At the r²SCAN level, O at a vacancy of Ni near Ni on Al's site in Ni5Al3 [Cmmm] (replacing one 4j Al atom, with the a axis shorter than b) (remark: not checked against measurements; probably only metastable against splitting into two defects) shows a formation energy relative to that of off-center O on Al's site, at the 4j Al site of -0.49 eV.